Relaxed structures from a DFT study of B at the coincidence interface of Ru(0001) with N-terminated wurtzite AlN(000-1)

They can include metastable forms and reference structures, such as a clean host or a free molecule. Learned potentials proposed many of the starting structures, and made any amorphous part.

A periodic cell (Al36BN36Ru84), relaxed in r2SCAN with the first 30 atoms held:
157
Lattice="8.1129 4.684 0 -8.1129 4.684 0 0 0 25.2926" pbc="T T T"
N 0.906 1.561 21.113
N -1.788 3.129 21.113
N 3.62 3.129 21.113
N -4.504 4.696 21.113
N 0.905 4.696 21.113
N 6.314 4.696 21.113
N -1.799 6.245 21.113
N 3.61 6.245 21.113
N 0.916 7.813 21.113
Al -2.707 1.585 21.735
Al 2.702 1.585 21.735
Al -5.381 3.128 21.735
Al 0.028 3.128 21.735
Al -2.707 4.673 21.735
Al 2.701 4.673 21.735
Al -0.002 6.269 21.735
Al -2.676 7.812 21.735
Al -0.003 9.357 21.735
Ru 0.454 0.797 24.233
Ru -3.598 3.129 24.205
Ru -0.901 3.12 24.233
Ru 1.81 3.129 24.205
Ru 4.508 3.12 24.233
Ru -4.94 5.469 24.233
Ru -2.25 5.481 24.233
Ru 0.469 5.469 24.233
Ru 3.159 5.481 24.233
Ru 5.878 5.469 24.233
Ru -0.894 7.813 24.205
Ru 1.803 7.804 24.233
Ru -0.894 1.567 1.013
Ru 1.833 1.574 1.008
Ru -4.958 3.887 1.009
Ru -2.261 3.927 1.009
Ru 0.453 3.887 1.009
Ru 3.147 3.926 1.009
Ru 5.86 3.888 1.01
Ru -3.598 6.251 1.013
Ru -0.871 6.257 1.009
Ru 1.811 6.251 1.013
Ru 4.538 6.257 1.008
Ru 0.443 8.611 1.009
Ru 0.465 0.794 3.119
Ru -3.597 3.129 3.125
Ru -0.902 3.13 3.12
Ru 1.812 3.129 3.133
Ru 4.507 3.13 3.119
Ru -4.947 5.463 3.12
Ru -2.238 5.478 3.117
Ru 0.462 5.463 3.119
Ru 3.17 5.478 3.121
Ru 5.87 5.463 3.116
Ru -0.893 7.813 3.124
Ru 1.803 7.815 3.116
Ru -0.896 1.564 5.25
Ru 1.811 1.562 5.257
Ru -4.95 3.905 5.259
Ru -2.25 3.911 5.258
Ru 0.453 3.912 5.256
Ru 3.167 3.912 5.257
Ru 5.871 3.912 5.256
Ru -3.594 6.25 5.25
Ru -0.897 6.254 5.258
Ru 1.81 6.255 5.251
Ru 4.519 6.254 5.258
Ru 0.458 8.589 5.257
Ru 0.419 0.767 7.376
Ru -3.597 3.129 7.411
Ru -0.907 3.105 7.38
Ru 1.811 3.129 7.371
Ru 4.552 3.105 7.376
Ru -4.92 5.471 7.379
Ru -2.249 5.464 7.406
Ru 0.464 5.514 7.376
Ru 3.151 5.495 7.38
Ru 5.865 5.478 7.406
Ru -0.893 7.813 7.416
Ru 1.819 7.812 7.405
Ru 1.787 1.508 9.416
Ru 3.227 3.918 9.416
Ru 0.421 3.959 9.417
Ru -4.944 3.944 9.54
Ru -2.219 3.887 9.54
Ru 5.877 3.941 9.543
Ru -0.925 6.244 9.543
Ru 4.483 6.24 9.542
Ru 0.482 8.569 9.542
Ru -0.888 1.573 9.559
Ru 1.814 6.245 9.559
Ru -3.604 6.252 9.558
B 1.815 3.126 10.663
Ru -3.598 3.131 11.541
Ru -0.893 7.814 11.544
Ru 0.389 0.674 11.625
Ru -0.712 3.118 11.602
Ru 4.648 3.123 11.625
Ru -2.331 5.343 11.604
Ru 3.064 5.32 11.602
Ru -5.031 5.633 11.601
Ru 0.397 5.589 11.625
Ru 5.8 5.612 11.605
Ru 1.967 7.802 11.604
Ru 1.811 3.13 12.558
N 0.004 0.014 13.712
N 5.411 3.123 13.713
N -2.686 4.718 13.697
N 5.434 6.229 13.697
N 0.015 6.251 13.712
N 2.683 7.809 13.697
N 2.704 1.586 13.776
N 0.027 3.128 13.777
N 2.701 4.676 13.778
Al -1.808 3.132 14.223
Al -4.495 4.678 14.223
Al 3.622 6.262 14.223
Al 6.319 4.681 14.253
Al -1.788 6.258 14.253
Al 0.9 7.817 14.252
Al 0.869 1.5 14.356
Al 3.692 3.129 14.357
Al 0.87 4.759 14.357
N -1.798 3.13 16.139
N -4.499 4.688 16.139
N 3.615 6.254 16.139
N 0.906 1.563 16.217
N 3.619 3.129 16.217
N 0.906 4.696 16.218
N 6.32 4.683 16.164
N -1.79 6.258 16.164
N 0.901 7.814 16.164
Al -2.696 1.568 16.725
Al -5.401 3.129 16.725
Al -2.697 4.691 16.725
Al -0.006 3.129 16.758
Al 2.719 4.702 16.758
Al -5.395 6.24 16.758
Al 0.001 6.265 16.764
Al -2.682 7.812 16.764
Al 0 9.362 16.764
N -2.698 1.57 18.627
N -5.399 3.129 18.627
N 0.004 3.129 18.646
N -8.109 4.685 18.65
N -2.698 4.688 18.627
N 2.714 4.693 18.646
N -5.399 6.248 18.646
N 0.005 6.257 18.65
N -2.691 7.813 18.65
Al 0.907 1.564 19.219
Al -1.797 3.129 19.217
Al 3.617 3.129 19.219
Al -4.499 4.689 19.217
Al 0.907 4.694 19.219
Al 6.314 4.696 19.222
Al -1.798 6.246 19.222
Al 3.614 6.253 19.217
Al 0.915 7.813 19.222

A periodic cell (Al36BN36Ru83), relaxed in r2SCAN with the first 30 atoms held:
156
Lattice="8.1129 4.684 0 -8.1129 4.684 0 0 0 25.2926" pbc="T T T"
N 0.906 1.561 21.113
N -1.788 3.129 21.113
N 3.62 3.129 21.113
N -4.504 4.696 21.113
N 0.905 4.696 21.113
N 6.314 4.696 21.113
N -1.799 6.245 21.113
N 3.61 6.245 21.113
N 0.916 7.813 21.113
Al -2.707 1.585 21.735
Al 2.702 1.585 21.735
Al -5.381 3.128 21.735
Al 0.028 3.128 21.735
Al -2.707 4.673 21.735
Al 2.701 4.673 21.735
Al -0.002 6.269 21.735
Al -2.676 7.812 21.735
Al -0.003 9.357 21.735
Ru 0.454 0.797 24.233
Ru -3.598 3.129 24.205
Ru -0.901 3.12 24.233
Ru 1.81 3.129 24.205
Ru 4.508 3.12 24.233
Ru -4.94 5.469 24.233
Ru -2.25 5.481 24.233
Ru 0.469 5.469 24.233
Ru 3.159 5.481 24.233
Ru 5.878 5.469 24.233
Ru -0.894 7.813 24.205
Ru 1.803 7.804 24.233
Ru -0.892 1.566 1.018
Ru 1.835 1.569 1.019
Ru -4.956 3.888 1.016
Ru -2.259 3.925 1.022
Ru 0.451 3.887 1.015
Ru 3.149 3.925 1.019
Ru 5.86 3.889 1.019
Ru -3.596 6.247 1.018
Ru 1.81 6.249 1.023
Ru -0.871 6.253 1.015
Ru 4.539 6.255 1.014
Ru 0.445 8.61 1.019
Ru 0.465 0.792 3.133
Ru -3.595 3.126 3.14
Ru -0.899 3.126 3.136
Ru 1.812 3.127 3.136
Ru 4.509 3.126 3.132
Ru -4.942 5.461 3.145
Ru -2.237 5.474 3.136
Ru 0.46 5.459 3.143
Ru 3.171 5.474 3.132
Ru 5.874 5.465 3.144
Ru -0.891 7.809 3.135
Ru 1.805 7.812 3.132
Ru -0.887 1.571 5.287
Ru 1.811 1.563 5.286
Ru -4.95 3.901 5.281
Ru -2.243 3.905 5.296
Ru 0.459 3.901 5.283
Ru 3.165 3.902 5.274
Ru 5.871 3.907 5.279
Ru -3.588 6.25 5.28
Ru -0.895 6.248 5.284
Ru 1.811 6.246 5.27
Ru 4.514 6.245 5.279
Ru 0.46 8.591 5.275
Ru 0.458 0.777 7.427
Ru -3.572 3.144 7.397
Ru -0.924 3.144 7.427
Ru 1.821 3.127 7.428
Ru 4.532 3.128 7.418
Ru -2.257 5.42 7.417
Ru -4.943 5.481 7.416
Ru 0.47 5.476 7.421
Ru 3.154 5.456 7.417
Ru 5.878 5.476 7.419
Ru -0.881 7.809 7.428
Ru 1.814 7.8 7.414
Ru 1.789 1.555 9.539
Ru -4.921 3.946 9.502
Ru 3.225 3.881 9.541
Ru 5.89 3.932 9.536
Ru -3.586 6.237 9.542
Ru -0.912 6.192 9.541
Ru 4.517 6.236 9.51
Ru 0.51 8.573 9.542
Ru -0.902 1.58 9.561
Ru 0.476 3.942 9.553
Ru 1.834 6.255 9.564
B -1.653 4.069 10.077
Ru -3.47 3.166 11.376
Ru -0.865 7.801 11.539
Ru 0.402 0.637 11.615
Ru 1.873 3.118 11.552
Ru 4.701 3.118 11.609
Ru -2.299 5.333 11.611
Ru 3.123 5.337 11.606
Ru -4.999 5.592 11.598
Ru 0.421 5.614 11.62
Ru 5.803 5.6 11.616
Ru 2.053 7.816 11.618
Ru -0.657 3.084 11.687
N 0.009 0.021 13.682
N -0.019 3.124 13.744
N 5.397 3.118 13.681
N -2.702 4.7 13.69
N 2.712 4.709 13.671
N -5.395 6.242 13.671
N 0.014 6.236 13.684
N 5.43 6.228 13.682
N 2.675 7.809 13.691
Al 0.91 1.568 14.244
Al -1.819 3.128 14.245
Al 3.605 3.13 14.232
Al -4.504 4.679 14.229
Al 0.907 4.685 14.247
Al 6.316 4.679 14.24
Al -1.8 6.244 14.236
Al 3.617 6.265 14.224
Al 0.894 7.811 14.239
N 0.911 1.566 16.15
N 3.604 3.129 16.14
N -4.505 4.685 16.141
N 6.316 4.682 16.146
N -1.796 6.253 16.145
N 3.613 6.255 16.137
N 0.896 7.812 16.147
N -1.811 3.126 16.153
N 0.911 4.687 16.151
Al 0.004 0.005 16.727
Al -2.702 1.563 16.724
Al 2.71 1.564 16.724
Al -5.408 3.127 16.719
Al 0.001 3.127 16.718
Al 5.41 3.126 16.723
Al -2.703 4.69 16.722
Al 2.711 4.693 16.723
Al 0.004 6.249 16.726
N 0.004 0.004 18.629
N -2.7 1.566 18.627
N 2.71 1.568 18.627
N -5.403 3.127 18.624
N 0.006 3.128 18.625
N 5.414 3.127 18.626
N -2.701 4.689 18.627
N 2.71 4.689 18.627
N 0.004 6.251 18.629
Al 0.905 1.565 19.206
Al -1.795 3.128 19.205
Al 3.614 3.128 19.208
Al -4.504 4.691 19.207
Al 0.905 4.691 19.206
Al 6.314 4.691 19.207
Al -1.8 6.248 19.207
Al 3.61 6.248 19.207
Al 0.91 7.812 19.207

A slab (Al36BN36Ru84, net moment 2.7 μB), relaxed in r2SCAN with the first 30 atoms held:
157
Lattice="8.1129 4.684 0 -8.1129 4.684 0 0 0 36.14" pbc="T T F"
N 0.907 1.561 13.848
N -1.787 3.129 13.848
N 3.621 3.129 13.848
N -4.502 4.696 13.848
N 0.906 4.696 13.848
N 6.315 4.696 13.848
N -1.798 6.245 13.848
N 3.611 6.245 13.848
N 0.917 7.813 13.848
Al -2.706 1.585 14.47
Al 2.703 1.585 14.47
Al -5.38 3.128 14.47
Al 0.029 3.128 14.47
Al -2.706 4.672 14.47
Al 2.702 4.672 14.47
Al -0.001 6.269 14.47
Al -2.675 7.812 14.47
Al -0.002 9.356 14.47
Ru -3.597 3.128 16.94
Ru 1.811 3.128 16.94
Ru -0.893 7.812 16.94
Ru 0.455 0.797 16.967
Ru -0.9 3.12 16.967
Ru 4.509 3.12 16.967
Ru -4.939 5.469 16.967
Ru -2.249 5.481 16.967
Ru 0.47 5.468 16.967
Ru 3.16 5.481 16.967
Ru 5.879 5.468 16.967
Ru 1.804 7.804 16.967
B 4.511 4.69 6.182
N 5.253 3.392 6.451
N -2.71 4.69 6.511
N 2.995 4.69 6.461
N 5.253 5.989 6.451
N 0.015 3.121 6.58
N -5.42 3.154 6.603
N -8.091 4.69 6.566
N -5.421 6.227 6.601
N 0.015 6.259 6.58
Al -1.881 3.1 6.863
Al -4.502 4.691 6.918
Al 1.041 4.689 6.886
Al -1.882 6.279 6.864
Al 0.93 1.497 6.979
Al 0.93 7.884 6.98
Al 3.54 2.998 7.121
Al 6.465 4.69 7.106
Al 3.541 6.382 7.122
N -1.798 3.086 8.827
N 0.938 4.69 8.826
N -1.798 6.294 8.827
N 0.904 1.577 8.945
N -4.501 4.69 8.94
N 0.905 7.802 8.945
N 3.612 3.124 8.995
N 6.32 4.691 8.987
N 3.611 6.256 8.995
Al 0.003 3.127 9.42
Al -2.691 4.689 9.356
Al 0.002 6.253 9.42
Al -2.692 1.567 9.491
Al -5.408 3.149 9.471
Al 5.422 3.13 9.491
Al -8.092 4.689 9.467
Al 2.717 4.689 9.496
Al -5.409 6.231 9.469
N -2.683 4.688 11.329
N -2.693 1.576 11.398
N 2.709 1.566 11.395
N -5.401 3.132 11.396
N 0.006 3.141 11.353
N -8.101 4.688 11.392
N 2.702 4.688 11.397
N 0.003 6.241 11.353
N -2.689 7.806 11.398
Al 0.906 1.569 11.92
Al -1.789 3.141 11.924
Al 3.615 3.122 11.93
Al -4.489 4.693 11.911
Al 0.899 4.693 11.934
Al 6.323 4.693 11.93
Al -1.794 6.237 11.924
Al 3.61 6.255 11.93
Al 0.911 7.808 11.921
Ru -0.892 1.567 19.045
Ru 1.835 1.571 19.042
Ru -4.957 3.888 19.042
Ru -2.259 3.928 19.043
Ru 0.452 3.888 19.043
Ru 3.149 3.928 19.042
Ru 5.861 3.888 19.043
Ru -3.596 6.251 19.045
Ru -0.87 6.255 19.042
Ru 1.812 6.251 19.045
Ru 4.539 6.255 19.042
Ru 0.445 8.612 19.042
Ru 0.465 0.794 21.161
Ru -3.597 3.128 21.162
Ru -0.903 3.129 21.161
Ru 1.812 3.128 21.162
Ru 4.506 3.129 21.161
Ru -4.946 5.462 21.161
Ru -2.239 5.478 21.161
Ru 0.463 5.462 21.161
Ru 3.17 5.478 21.161
Ru 5.871 5.462 21.161
Ru -0.893 7.812 21.162
Ru 1.802 7.813 21.161
Ru -0.893 1.566 23.307
Ru 1.813 1.567 23.308
Ru -4.951 3.907 23.307
Ru -2.247 3.91 23.308
Ru 0.458 3.907 23.307
Ru 3.162 3.91 23.308
Ru 5.867 3.907 23.307
Ru -3.598 6.25 23.307
Ru -0.892 6.251 23.308
Ru 1.811 6.25 23.307
Ru 4.517 6.251 23.308
Ru 0.458 8.594 23.308
Ru 0.459 0.785 25.447
Ru -3.597 3.129 25.447
Ru -0.891 3.128 25.447
Ru 1.811 3.129 25.447
Ru 4.517 3.128 25.447
Ru -4.95 5.471 25.447
Ru -2.246 5.469 25.447
Ru 0.459 5.471 25.447
Ru 3.163 5.469 25.447
Ru 5.867 5.471 25.447
Ru -0.893 7.813 25.447
Ru 1.813 7.812 25.447
Ru -0.891 1.569 27.58
Ru 1.814 1.568 27.581
Ru -4.947 3.91 27.581
Ru -2.243 3.911 27.581
Ru 0.462 3.91 27.581
Ru 3.166 3.911 27.581
Ru 5.871 3.91 27.581
Ru -3.595 6.253 27.58
Ru -0.89 6.252 27.581
Ru 1.814 6.253 27.58
Ru 4.518 6.252 27.581
Ru 0.462 8.595 27.581
Ru 0.463 0.789 29.626
Ru -3.595 3.13 29.626
Ru -0.891 3.13 29.626
Ru 1.814 3.13 29.626
Ru 4.518 3.13 29.626
Ru -4.946 5.471 29.626
Ru -2.241 5.472 29.626
Ru 0.462 5.471 29.626
Ru 3.167 5.472 29.626
Ru 5.871 5.471 29.626
Ru -0.89 7.814 29.626
Ru 1.814 7.814 29.626

A slab (Al36BN36Ru84, net moment 5.8 μB), relaxed in r2SCAN with the first 30 atoms held:
157
Lattice="8.1129 4.684 0 -8.1129 4.684 0 0 0 36.14" pbc="T T F"
N 0.907 1.561 13.848
N -1.787 3.129 13.848
N 3.621 3.129 13.848
N -4.502 4.696 13.848
N 0.906 4.696 13.848
N 6.315 4.696 13.848
N -1.798 6.245 13.848
N 3.611 6.245 13.848
N 0.917 7.813 13.848
Al -2.706 1.585 14.47
Al 2.703 1.585 14.47
Al -5.38 3.128 14.47
Al 0.029 3.128 14.47
Al -2.706 4.672 14.47
Al 2.702 4.672 14.47
Al -0.001 6.269 14.47
Al -2.675 7.812 14.47
Al -0.002 9.356 14.47
Ru -3.597 3.128 16.94
Ru 1.811 3.128 16.94
Ru -0.893 7.812 16.94
Ru 0.455 0.797 16.967
Ru -0.9 3.12 16.967
Ru 4.509 3.12 16.967
Ru -4.939 5.469 16.967
Ru -2.249 5.481 16.967
Ru 0.47 5.468 16.967
Ru 3.16 5.481 16.967
Ru 5.879 5.468 16.967
Ru 1.804 7.804 16.967
N 0.009 0.006 6.502
N -2.696 4.69 6.502
N 2.713 4.69 6.502
N -2.696 1.567 6.647
N 2.713 1.567 6.647
N -5.4 3.128 6.647
N 0.009 3.128 6.647
N 5.417 3.128 6.647
N 0.009 6.251 6.647
Al 0.874 1.504 6.974
Al -1.83 3.191 6.974
Al 3.579 3.191 6.974
Al -4.427 4.69 6.974
Al 0.982 4.69 6.974
Al 6.391 4.69 6.974
Al -1.83 6.189 6.974
Al 3.578 6.189 6.974
Al 0.874 7.875 6.974
N 0.917 1.579 8.921
N -1.787 3.116 8.921
N 3.622 3.117 8.921
N -4.513 4.69 8.921
N 0.896 4.69 8.921
N 6.305 4.69 8.921
N -1.787 6.263 8.921
N 3.621 6.263 8.921
N 0.918 7.801 8.921
Al 0.008 0.005 9.43
Al -2.696 4.689 9.43
Al 2.713 4.689 9.43
Al -2.696 1.568 9.467
Al 2.713 1.568 9.467
Al -5.399 3.129 9.467
Al 0.009 3.128 9.467
Al 5.418 3.129 9.467
Al 0.008 6.252 9.467
N 0.008 0.004 11.364
N -2.697 1.569 11.383
N 2.712 1.569 11.383
N -5.398 3.129 11.383
N 0.011 3.129 11.383
N 5.419 3.129 11.383
N -2.697 4.688 11.364
N 2.712 4.688 11.364
N 0.008 6.253 11.383
Al 0.907 1.562 11.928
Al -1.792 3.131 11.928
Al 3.616 3.131 11.928
Al -4.498 4.693 11.928
Al 0.911 4.693 11.928
Al 6.319 4.693 11.928
Al -1.797 6.246 11.928
Al 3.612 6.246 11.928
Al 0.912 7.815 11.928
Ru -0.892 1.567 19.046
Ru 1.836 1.572 19.044
Ru -4.957 3.888 19.043
Ru -2.259 3.926 19.044
Ru 0.452 3.887 19.043
Ru 3.149 3.927 19.042
Ru 5.861 3.888 19.033
Ru -3.597 6.251 19.045
Ru -0.869 6.256 19.042
Ru 1.811 6.251 19.047
Ru 4.54 6.256 19.042
Ru 0.445 8.611 19.043
Ru 0.464 0.793 21.157
Ru -3.596 3.129 21.162
Ru -0.903 3.13 21.161
Ru 1.812 3.128 21.163
Ru 4.508 3.131 21.166
Ru -4.947 5.463 21.161
Ru -2.238 5.479 21.157
Ru 0.463 5.463 21.161
Ru 3.171 5.478 21.157
Ru 5.871 5.46 21.166
Ru -0.894 7.814 21.167
Ru 1.802 7.813 21.162
Ru -0.893 1.565 23.311
Ru 1.814 1.568 23.305
Ru -4.951 3.908 23.303
Ru -2.247 3.909 23.304
Ru 0.458 3.908 23.303
Ru 3.163 3.911 23.312
Ru 5.867 3.908 23.308
Ru -3.597 6.251 23.311
Ru -0.893 6.252 23.313
Ru 1.81 6.251 23.303
Ru 4.516 6.251 23.313
Ru 0.457 8.595 23.312
Ru 0.458 0.785 25.434
Ru -3.597 3.128 25.445
Ru -0.891 3.127 25.446
Ru 1.814 3.13 25.445
Ru -4.948 5.474 25.445
Ru -2.246 5.471 25.435
Ru 0.458 5.473 25.445
Ru 3.164 5.469 25.435
Ru 1.812 7.814 25.446
Ru 4.518 3.129 25.456
Ru 5.867 5.472 25.456
Ru -0.893 7.813 25.455
Ru -0.884 1.571 27.581
Ru 1.819 1.572 27.579
Ru -4.947 3.911 27.57
Ru -2.243 3.906 27.579
Ru 0.462 3.911 27.57
Ru 3.162 3.915 27.581
Ru 5.871 3.911 27.582
Ru -3.593 6.247 27.581
Ru -0.891 6.247 27.581
Ru 1.809 6.255 27.579
Ru 4.512 6.255 27.581
Ru 0.465 8.6 27.581
Ru 0.497 0.809 29.622
Ru -3.59 3.132 29.628
Ru -0.897 3.132 29.628
Ru 1.815 3.125 29.628
Ru -2.242 5.433 29.623
Ru -4.95 5.476 29.628
Ru 0.466 5.476 29.628
Ru 3.132 5.493 29.623
Ru 1.812 7.808 29.628
Ru 4.428 3.079 29.685
Ru 5.871 5.575 29.685
Ru -0.802 7.763 29.685
B 5.87 3.912 30.805

A slab (Al36N36Ru84, net moment 5.8 μB), relaxed in r2SCAN with the first 30 atoms held:
156
Lattice="8.1129 4.684 0 -8.1129 4.684 0 0 0 36.14" pbc="T T F"
N 0.907 1.561 13.848
N -1.787 3.129 13.848
N 3.621 3.129 13.848
N -4.502 4.696 13.848
N 0.906 4.696 13.848
N 6.315 4.696 13.848
N -1.798 6.245 13.848
N 3.611 6.245 13.848
N 0.917 7.813 13.848
Al -2.706 1.585 14.47
Al 2.703 1.585 14.47
Al -5.38 3.128 14.47
Al 0.029 3.128 14.47
Al -2.706 4.672 14.47
Al 2.702 4.672 14.47
Al -0.001 6.269 14.47
Al -2.675 7.812 14.47
Al -0.002 9.356 14.47
Ru -3.597 3.128 16.94
Ru 1.811 3.128 16.94
Ru -0.893 7.812 16.94
Ru 0.455 0.797 16.967
Ru -0.9 3.12 16.967
Ru 4.509 3.12 16.967
Ru -4.939 5.469 16.967
Ru -2.249 5.481 16.967
Ru 0.47 5.468 16.967
Ru 3.16 5.481 16.967
Ru 5.879 5.468 16.967
Ru 1.804 7.804 16.967
N 0.009 0.006 6.503
N -2.695 4.69 6.502
N 2.712 4.69 6.503
N -2.696 1.567 6.647
N 2.713 1.567 6.647
N -5.4 3.129 6.646
N 0.009 3.128 6.646
N 5.417 3.129 6.647
N 0.009 6.251 6.647
Al 0.874 1.505 6.974
Al -1.83 3.191 6.974
Al 3.578 3.191 6.974
Al -4.426 4.69 6.973
Al 0.982 4.69 6.974
Al 6.391 4.69 6.974
Al -1.831 6.189 6.974
Al 3.578 6.189 6.974
Al 0.874 7.875 6.973
N 0.917 1.579 8.921
N -1.787 3.116 8.921
N 3.622 3.117 8.921
N -4.513 4.69 8.921
N 0.896 4.69 8.921
N 6.304 4.69 8.921
N -1.787 6.263 8.921
N 3.621 6.263 8.921
N 0.918 7.8 8.921
Al 0.008 0.005 9.429
Al -2.696 4.689 9.429
Al 2.713 4.689 9.429
Al -2.696 1.568 9.467
Al 2.713 1.568 9.467
Al -5.399 3.129 9.467
Al 0.009 3.129 9.467
Al 5.418 3.129 9.467
Al 0.008 6.252 9.467
N 0.007 0.004 11.364
N -2.697 1.569 11.383
N 2.712 1.569 11.383
N -5.398 3.129 11.383
N 0.011 3.129 11.383
N 5.419 3.129 11.383
N -2.697 4.688 11.364
N 2.712 4.688 11.364
N 0.008 6.253 11.383
Al 0.907 1.562 11.928
Al -1.792 3.131 11.928
Al 3.616 3.131 11.928
Al -4.498 4.693 11.928
Al 0.911 4.693 11.928
Al 6.319 4.693 11.928
Al -1.797 6.247 11.928
Al 3.612 6.246 11.928
Al 0.912 7.815 11.928
Ru -0.892 1.567 19.046
Ru 1.834 1.571 19.042
Ru -4.957 3.888 19.043
Ru -2.26 3.928 19.043
Ru 0.452 3.888 19.043
Ru 3.149 3.928 19.043
Ru 5.86 3.888 19.043
Ru -3.596 6.251 19.046
Ru -0.87 6.255 19.042
Ru 1.812 6.251 19.045
Ru 4.539 6.255 19.042
Ru 0.445 8.612 19.043
Ru 0.465 0.794 21.162
Ru -3.597 3.128 21.163
Ru -0.903 3.13 21.161
Ru 1.811 3.128 21.163
Ru 4.506 3.13 21.161
Ru -4.947 5.462 21.161
Ru -2.239 5.478 21.162
Ru 0.462 5.462 21.161
Ru 3.169 5.478 21.162
Ru 5.871 5.462 21.161
Ru -0.893 7.812 21.163
Ru 1.801 7.814 21.161
Ru -0.894 1.567 23.307
Ru 1.812 1.567 23.308
Ru -4.951 3.907 23.308
Ru -2.247 3.91 23.308
Ru 0.457 3.907 23.308
Ru 3.161 3.91 23.308
Ru 5.866 3.907 23.308
Ru -3.598 6.25 23.307
Ru -0.892 6.251 23.309
Ru 1.81 6.251 23.307
Ru 4.516 6.251 23.309
Ru 0.457 8.594 23.308
Ru 0.458 0.785 25.448
Ru -3.598 3.129 25.447
Ru -0.892 3.128 25.448
Ru 1.81 3.129 25.447
Ru 4.516 3.129 25.448
Ru -4.951 5.472 25.447
Ru -2.246 5.469 25.448
Ru 0.458 5.472 25.447
Ru 3.162 5.469 25.448
Ru 5.867 5.472 25.447
Ru -0.894 7.813 25.447
Ru 1.812 7.812 25.448
Ru -0.891 1.569 27.581
Ru 1.813 1.569 27.581
Ru -4.948 3.911 27.581
Ru -2.244 3.911 27.581
Ru 0.461 3.911 27.581
Ru 3.165 3.911 27.581
Ru 5.87 3.911 27.581
Ru -3.596 6.253 27.581
Ru -0.891 6.253 27.581
Ru 1.813 6.253 27.581
Ru 4.517 6.253 27.581
Ru 0.461 8.595 27.581
Ru 0.462 0.789 29.627
Ru -3.596 3.13 29.627
Ru -0.891 3.131 29.627
Ru 1.813 3.13 29.627
Ru 4.517 3.131 29.627
Ru -4.948 5.472 29.627
Ru -2.242 5.473 29.627
Ru 0.461 5.472 29.627
Ru 3.166 5.473 29.627
Ru 5.87 5.471 29.627
Ru -0.892 7.814 29.627
Ru 1.813 7.815 29.627
